First-principles data

The (001) surface of TmRuZn (Imma) was studied in DFT-r2SCAN, where its vacuum work function equals 3.50 eV. Within DFT-PBEsol, Ba2 Ca3 Mg2 (No. 65) is found to have a ΔE_f of -0.01 eV per atom. Within r2SCAN+rVV10, a neutral Sb vacancy in Bi2Sb2Te3Se3 (R3m) is found to have a M_tot(with vacancy) − M_tot(pristine) of 0.00 μ_B. Within r2SCAN+rVV10, Cd8 Re1 Te12 Zn3 (No. 1) is found to have a crystallographic density D_x of 5.97 g/cc and a cohesion energy of 2.57 eV per atom.